With RPBE on r2SCAN+rVV10 geometries, we obtain for (001)-oriented polar orthorhombic Hf₀.₅Zr₀.₅O₂ (space group Pca2_1) between short-circuited (110)-oriented tungsten electrodes (8 cation planes thick, ordered alloy, bcc W strained to fit the film, single domain, polarization counted from cubic fluorite, with Si in place of all the outermost cations at its top interface, polarized away from the top interface) (remark: the same calculation in HSE06 missed its lab check; an interface reacted) an electron SBH at the interface on the tail side of the polarization vector of 1.52 eV, an electron Schottky barrier height with polarization pointing toward the interface of 1.81 eV, a hole injection barrier at the electrode from which the polarization points away of 2.71 eV and a hole injection barrier at the electrode to which the polarization points of 2.42 eV.

Calculations on the Mo(110)/w-Al₀.₆₇Sc₀.₃₃N(0001)/Mo(110) capacitor in short circuit (single-domain ordered alloy film of 8 cation planes, less abundant cation in zigzag chains, atomically sharp contacts to bcc molybdenum strained to the film) with PBEsol on r2SCAN+rVV10 geometries (remark: the same calculation in HSE06 missed its lab check) yield an electron SBH at the interface on the tail side of the polarization vector of 0.82 eV, an electron Schottky barrier height with polarization pointing toward the interface of 1.17 eV, a hole injection barrier at the electrode from which the polarization points away of 2.03 eV and a hole injection barrier at the electrode to which the polarization points of 1.69 eV.

Calculations on a short-circuited metal-ferroelectric-metal capacitor of P4mm BaTiO₃(001) with RuO₂-terminated SrRuO₃(001) as the metal (t_FE = 17 cation layers, BaO-terminated, film strain ε_xx = ε_yy = -1%, cubic perovskite SrRuO₃ strained to the FE lattice, sharp interfaces, single domain) with PBEsol with a finer k-mesh on r2SCAN+rVV10 geometries (remark: the same calculation in HSE06 missed its lab check; sensitive to spin; a band edge is near the Fermi level in r2SCAN+rVV10, so carriers may spill into the film) yield an electron SBH at the interface on the tail side of the polarization vector of 0.88 eV, an electron Schottky barrier height with polarization pointing toward the interface of 0.01 eV, a hole injection barrier at the electrode from which the polarization points away of 0.95 eV and a hole injection barrier at the electrode to which the polarization points of 1.82 eV.

With HSE06 band edges on the r2SCAN+rVV10 line-up, we obtain for an MFM capacitor of tetragonal (P4mm) KNbO₃ (001) with its TiC(001) top and bottom electrodes shorted (17 cation planes thick, ending in KO, rock-salt TiC strained to fit the film, abrupt single-domain model) (remark: this method missed its lab check; the electrode is strained by up to 8.1%; sensitive to the k-mesh; carriers spilled into the film in r2SCAN+rVV10, so barriers and fields reflect a pinned band edge, not the interface) an electron SBH at the interface on the tail side of the polarization vector of 0.47 eV, an electron Schottky barrier height with polarization pointing toward the interface of -0.28 eV, a hole injection barrier at the electrode from which the polarization points away of 2.43 eV and a hole injection barrier at the electrode to which the polarization points of 3.18 eV.

Calculations on a shorted capacitor of polar (Pca21) ZrO2 (111) between Rh(111) electrodes (6 cation planes thick, fcc Rh strained to fit the film, abrupt single-domain model, polarization counted from cubic fluorite) with PBEsol on r2SCAN+rVV10 geometries (remark: the same calculation in HSE06 missed its lab check) yield an electron SBH at the interface on the tail side of the polarization vector of 1.63 eV, an electron Schottky barrier height with polarization pointing toward the interface of 1.73 eV, a hole injection barrier at the electrode from which the polarization points away of 2.19 eV and a hole injection barrier at the electrode to which the polarization points of 2.08 eV.

Calculations on a shorted capacitor of tetragonal (P4mm) PbTiO3 (001) between Pt(001) electrodes (17 cation planes thick, ending in PbO, at -3% biaxial strain, fcc Pt strained to fit the film, abrupt single-domain model) with LDA on r2SCAN+rVV10 geometries (remark: the same calculation in HSE06 missed its lab check; a band edge may be pinned at the Fermi level) yield an electron SBH at the interface on the tail side of the polarization vector of 1.41 eV, an electron Schottky barrier height with polarization pointing toward the interface of 0.67 eV, a hole injection barrier at the electrode from which the polarization points away of 0.26 eV and a hole injection barrier at the electrode to which the polarization points of 1.00 eV.

With PBEsol with a finer k-mesh on r2SCAN+rVV10 geometries, we obtain for (0001)-oriented wurtzite AlN between short-circuited oxygen-terminated IrO₂(100) electrodes (8-cation-layer single-domain film, rutile-type IrO₂ coherently strained to it) (remark: the same calculation in HSE06 missed its lab check; an electrode reconstructed; an interface reacted) an electron SBH at the interface on the tail side of the polarization vector of 2.99 eV, an electron Schottky barrier height with polarization pointing toward the interface of 2.76 eV, a hole injection barrier at the electrode from which the polarization points away of 1.22 eV and a hole injection barrier at the electrode to which the polarization points of 1.45 eV.

Calculations on an MFM capacitor of tetragonal (P4mm) PbTiO₃ (001) with its TiN(001) top and bottom electrodes shorted (16 cation planes thick, ending in TiO2 below and PbO above, rock-salt TiN strained to fit the film, abrupt single-domain model, polarized away from the top interface) with LDA on r2SCAN+rVV10 geometries (remark: the same calculation in HSE06 missed its lab check; the electrode is strained by up to 8.1%; sensitive to the k-mesh; carriers spilled into the film in r2SCAN+rVV10, so barriers and fields reflect a pinned band edge, not the interface) yield an electron SBH at the interface on the tail side of the polarization vector of -0.12 eV, an electron Schottky barrier height with polarization pointing toward the interface of -0.36 eV, a hole injection barrier at the electrode from which the polarization points away of 1.71 eV and a hole injection barrier at the electrode to which the polarization points of 1.95 eV.

Calculations on (001)-oriented polar orthorhombic Hf₀.₅Zr₀.₅O₂ (space group Pca2_1) between short-circuited (0001)-oriented ruthenium electrodes (cation-ordered monodomain film of 8 cation layers, hcp Ru electrodes strained to the film lattice, sharp interfaces, P relative to cubic fluorite) with HSE06 band edges on the r2SCAN+rVV10 line-up (remark: this method missed its lab check; the electrode is strained by up to 5.9%) yield an electron SBH at the interface on the tail side of the polarization vector of 2.56 eV, an electron Schottky barrier height with polarization pointing toward the interface of 2.77 eV, a hole injection barrier at the electrode from which the polarization points away of 3.22 eV and a hole injection barrier at the electrode to which the polarization points of 3.01 eV.

Calculations on an MFM capacitor of tetragonal (P4mm) BaTiO₃ (001) with its TiN(001) top and bottom electrodes shorted (17 cation planes thick, ending in BaO, rock-salt TiN strained to fit the film, abrupt single-domain model) with r2SCAN+rVV10 (remark: the same calculation in HSE06 missed its lab check; the electrode is strained by up to 6.1%; carriers spilled into the film in r2SCAN+rVV10, so barriers and fields reflect a pinned band edge, not the interface) yield an electron SBH at the interface on the tail side of the polarization vector of -0.46 eV, an electron Schottky barrier height with polarization pointing toward the interface of 0.00 eV, a hole injection barrier at the electrode from which the polarization points away of 2.70 eV and a hole injection barrier at the electrode to which the polarization points of 2.23 eV.

Calculations on (001)-oriented polar orthorhombic Hf₀.₅Zr₀.₅O₂ (space group Pca2_1) between short-circuited (110)-oriented molybdenum electrodes (8 cation planes thick, ordered alloy, bcc Mo strained to fit the film, abrupt single-domain model, polarization counted from cubic fluorite, with W in place of all the outermost cations and 1 O added for each outermost cation at its top interface, polarized toward the top interface) with HSE06 band edges on the r2SCAN+rVV10 line-up (remark: this method missed its lab check) yield an electron SBH at the interface on the tail side of the polarization vector of 2.09 eV, an electron Schottky barrier height with polarization pointing toward the interface of 1.84 eV, a hole injection barrier at the electrode from which the polarization points away of 3.68 eV and a hole injection barrier at the electrode to which the polarization points of 3.93 eV.

With r2SCAN+rVV10, we obtain for (0001)-oriented wurtzite Al₀.₆₇Sc₀.₃₃N between short-circuited tantalum-terminated TaC(111) electrodes (8-cation-layer film, minority cations ordered in zigzag chains, NaCl-type TaC electrodes strained to the film's lattice, monodomain, sharp interfaces) (remark: the same calculation in HSE06 missed its lab check; carriers spilled into the film in r2SCAN+rVV10, so barriers and fields reflect a pinned band edge, not the interface) an electron SBH at the interface on the tail side of the polarization vector of 0.88 eV, an electron Schottky barrier height with polarization pointing toward the interface of -0.35 eV, a hole injection barrier at the electrode from which the polarization points away of 2.04 eV and a hole injection barrier at the electrode to which the polarization points of 3.27 eV.

Calculations on a shorted capacitor of polar (Pca21) Hf0.5Zr0.5O2 (001) between Ti-ended TiN(111) electrodes (8 cation planes thick, ordered alloy, rock-salt TiN strained to fit the film, abrupt single-domain model, polarization counted from cubic fluorite, with 1/2 N added for each outermost cation at its top interface, polarized away from the top interface) with TASK on r2SCAN+rVV10 geometries (remark: the same calculation in HSE06 missed its lab check; the film became distorted at an interface) yield an electron SBH at the interface on the tail side of the polarization vector of 1.35 eV, an electron Schottky barrier height with polarization pointing toward the interface of 0.61 eV, a hole injection barrier at the electrode from which the polarization points away of 3.96 eV and a hole injection barrier at the electrode to which the polarization points of 4.69 eV.

Calculations on (0001)-oriented wurtzite Al₀.₇₅Sc₀.₂₅N between short-circuited silicon-terminated NiSi₂(111) electrodes (8 cation planes thick, ordered alloy with zigzag chains of the rarer cation, fluorite-type NiSi2 strained to fit the film, abrupt single-domain model) with HSE06 band edges on the r2SCAN+rVV10 line-up (remark: this method missed its lab check) yield an electron SBH at the interface on the tail side of the polarization vector of 2.51 eV, an electron Schottky barrier height with polarization pointing toward the interface of 2.44 eV, a hole injection barrier at the electrode from which the polarization points away of 2.46 eV and a hole injection barrier at the electrode to which the polarization points of 2.54 eV.

Calculations on the Rh(110)/w-AlN(0001)/Rh(110) capacitor in short circuit (8 cation layers thick, fcc Rh strained to match the film, abrupt interfaces, single domain) with r2SCAN+rVV10 (remark: the same calculation in HSE06 missed its lab check) yield an electron SBH at the interface on the tail side of the polarization vector of 3.59 eV, an electron Schottky barrier height with polarization pointing toward the interface of 2.53 eV, a hole injection barrier at the electrode from which the polarization points away of 1.30 eV and a hole injection barrier at the electrode to which the polarization points of 2.36 eV.

With PBEsol with a finer k-mesh on r2SCAN+rVV10 geometries, we obtain for a shorted capacitor of tetragonal (P4mm) BaTiO3 (001) between Ni-ended NiAl(001) electrodes (16 cation planes thick, ending in TiO2 below and BaO above, CsCl-type NiAl strained to fit the film, abrupt single-domain model, polarized toward the top interface) (remark: the same calculation in HSE06 missed its lab check; a band edge is near the Fermi level in r2SCAN+rVV10, so carriers may spill into the film) an electron SBH at the interface on the tail side of the polarization vector of 0.15 eV, an electron Schottky barrier height with polarization pointing toward the interface of 0.17 eV, a hole injection barrier at the electrode from which the polarization points away of 1.67 eV and a hole injection barrier at the electrode to which the polarization points of 1.65 eV.

With PBEsol on r2SCAN+rVV10 geometries, we obtain for a shorted PbTiO₃-based FeCAP (P4mm phase, (001) orientation) with V(001) electrodes (17 cation planes with TiO₂ outermost, V in the bcc structure strained to the film's in-plane cell, sharp-interface monodomain model) (remark: the same calculation in HSE06 missed its lab check; the electrode is strained by up to 7.9%; sensitive to the k-mesh; carriers spilled into the film in r2SCAN+rVV10, so barriers and fields reflect a pinned band edge, not the interface) an electron SBH at the interface on the tail side of the polarization vector of -0.02 eV, an electron Schottky barrier height with polarization pointing toward the interface of -0.33 eV, a hole injection barrier at the electrode from which the polarization points away of 1.66 eV and a hole injection barrier at the electrode to which the polarization points of 1.97 eV.

Calculations on a shorted capacitor of wurtzite Al0.67Sc0.33N (0001) between Pt(111) electrodes (8 cation planes thick, ordered alloy with zigzag chains of the rarer cation, at -2% biaxial strain, fcc Pt strained to fit the film, abrupt single-domain model) with PBEsol on r2SCAN+rVV10 geometries (remark: the same calculation in HSE06 missed its lab check) yield an electron SBH at the interface on the tail side of the polarization vector of 1.76 eV, an electron Schottky barrier height with polarization pointing toward the interface of 2.14 eV, a hole injection barrier at the electrode from which the polarization points away of 1.33 eV and a hole injection barrier at the electrode to which the polarization points of 0.95 eV.

With TASK on r2SCAN+rVV10 geometries, we obtain for a ferroelectric Pca2_1 Hf₀.₅Zr₀.₅O₂(111) film sandwiched between W-terminated WN(0001) electrodes under short-circuit conditions (thickness = 6 cation planes, ordered alloy configuration, misfit strain applied to the NiAs-type WN electrodes, abrupt interfaces and a single domain assumed, polarization w.r.t. nonpolar cubic fluorite) (remark: the same calculation in HSE06 missed its lab check) an electron SBH at the interface on the tail side of the polarization vector of 1.69 eV, an electron Schottky barrier height with polarization pointing toward the interface of 2.36 eV, a hole injection barrier at the electrode from which the polarization points away of 3.61 eV and a hole injection barrier at the electrode to which the polarization points of 2.94 eV.

Calculations on (0001)-oriented wurtzite ZnO between short-circuited nitrogen-terminated NbN(111) electrodes (8 cation layers thick, rock-salt NbN strained to match the film, abrupt interfaces, single domain) with LDA on r2SCAN+rVV10 geometries (remark: the same calculation in HSE06 missed its lab check; an electrode reconstructed; sensitive to the k-mesh; carriers spilled into the film in r2SCAN+rVV10, so barriers and fields reflect a pinned band edge, not the interface) yield an electron SBH at the interface on the tail side of the polarization vector of -0.77 eV, an electron Schottky barrier height with polarization pointing toward the interface of -0.25 eV, a hole injection barrier at the electrode from which the polarization points away of 1.53 eV and a hole injection barrier at the electrode to which the polarization points of 1.01 eV.

Calculations on the Al(111)/w-AlN(0001)/Al(111) capacitor in short circuit (6 cation layers thick, fcc Al strained to match the film, abrupt interfaces, single domain) with TASK on r2SCAN+rVV10 geometries (remark: the same calculation in HSE06 missed its lab check; the film is so thin that its interfaces distort its middle; an electrode reconstructed) yield an electron SBH at the interface on the tail side of the polarization vector of 3.00 eV, an electron Schottky barrier height with polarization pointing toward the interface of 3.15 eV, a hole injection barrier at the electrode from which the polarization points away of 3.01 eV and a hole injection barrier at the electrode to which the polarization points of 2.86 eV.

Calculations on a short-circuited metal-ferroelectric-metal capacitor of P4mm PbTiO₃(001) with RuO₂-terminated SrRuO₃(001) as the metal (17 cation planes thick, ending in PbO, cubic perovskite SrRuO3 strained to fit the film, abrupt single-domain model, with Sr in place of all the outermost cations at its top interface, polarized away from the top interface) with spin-polarized r2SCAN+rVV10 on geometries relaxed without spin (remark: the same calculation in HSE06 missed its lab check; sensitive to spin; a band edge is near the Fermi level in r2SCAN+rVV10, so carriers may spill into the film) yield an electron SBH at the interface on the tail side of the polarization vector of 1.50 eV, an electron Schottky barrier height with polarization pointing toward the interface of 0.21 eV, a hole injection barrier at the electrode from which the polarization points away of 0.45 eV and a hole injection barrier at the electrode to which the polarization points of 1.73 eV.

With PBEsol on r2SCAN+rVV10 geometries, we obtain for (001)-oriented polar orthorhombic HfO₂ (space group Pca2_1) between short-circuited (111)-oriented aluminum electrodes (single-domain film of 8 cation layers, sharp interfaces, fcc Al electrodes strained to the film lattice, P relative to cubic fluorite) (remark: the same calculation in HSE06 missed its lab check; the electrode is strained by up to 7.3%) an electron SBH at the interface on the tail side of the polarization vector of 1.53 eV, an electron Schottky barrier height with polarization pointing toward the interface of 1.57 eV, a hole injection barrier at the electrode from which the polarization points away of 2.84 eV and a hole injection barrier at the electrode to which the polarization points of 2.80 eV.

Calculations on (001)-oriented polar orthorhombic ZrO₂ (space group Pca2_1) between short-circuited (110)-oriented tantalum electrodes (8 cation monolayers, bcc tantalum epitaxially strained to the film, atomically sharp interfaces, single domain, P measured from cubic fluorite) with TASK on r2SCAN+rVV10 geometries (remark: the same calculation in HSE06 missed its lab check) yield an electron SBH at the interface on the tail side of the polarization vector of 1.27 eV, an electron Schottky barrier height with polarization pointing toward the interface of 1.54 eV, a hole injection barrier at the electrode from which the polarization points away of 3.88 eV and a hole injection barrier at the electrode to which the polarization points of 3.61 eV.

Calculations on a shorted capacitor of wurtzite Al0.67Sc0.33N (0001) between Ru(0001) electrodes (6 cation planes thick, ordered alloy with zigzag chains of the rarer cation, hcp Ru strained to fit the film, abrupt single-domain model) with PBEsol with a finer k-mesh on r2SCAN+rVV10 geometries (remark: the same calculation in HSE06 missed its lab check; the film is so thin that its interfaces distort its middle) yield an electron SBH at the interface on the tail side of the polarization vector of 1.00 eV, an electron Schottky barrier height with polarization pointing toward the interface of 1.46 eV, a hole injection barrier at the electrode from which the polarization points away of 1.75 eV and a hole injection barrier at the electrode to which the polarization points of 1.29 eV.

Calculations on the Al(111)/w-Al₀.₆₇Sc₀.₃₃N(0001)/Al(111) capacitor in short circuit (8 cation planes thick, ordered alloy with zigzag chains of the rarer cation, fcc Al strained to fit the film, abrupt single-domain model, with 1/3 N removed and 1/3 O added for each outermost cation at its top interface, polarized away from the top interface) with HSE06 band edges on the r2SCAN+rVV10 line-up (remark: this method missed its lab check) yield an electron SBH at the interface on the tail side of the polarization vector of 1.19 eV, an electron Schottky barrier height with polarization pointing toward the interface of 1.46 eV, a hole injection barrier at the electrode from which the polarization points away of 3.05 eV and a hole injection barrier at the electrode to which the polarization points of 2.78 eV.

Calculations on a shorted capacitor of polar (Pca21) ZrO2 (001) between RuAl(110) electrodes (8 cation planes thick, CsCl-type RuAl strained to fit the film, abrupt single-domain model, polarization counted from cubic fluorite) with PBEsol with a finer k-mesh on r2SCAN+rVV10 geometries (remark: the same calculation in HSE06 missed its lab check) yield an electron SBH at the interface on the tail side of the polarization vector of 1.34 eV, an electron Schottky barrier height with polarization pointing toward the interface of 1.52 eV, a hole injection barrier at the electrode from which the polarization points away of 2.50 eV and a hole injection barrier at the electrode to which the polarization points of 2.33 eV.